ZnCd5Se6 (space group #146) was studied in GLLB-SC, where its calculated band gap equals 1.4 eV.